Within r2SCAN, Pb on B's site in BN [F-43m] is found to have a Bader charge of the Pb atom (defect charge +1) of 1.84 e. Pb on Zn's site in MgZnO2 [Pmc21] (an ordered alloy) was studied in r2SCAN, where its Bader charge of the Pb atom (defect charge +2) equals 1.96 e, its Bader charge of the Pb atom (defect charge +1) equals 1.56 e and its Bader charge of the Pb atom (defect charge 0) equals 1.26 e.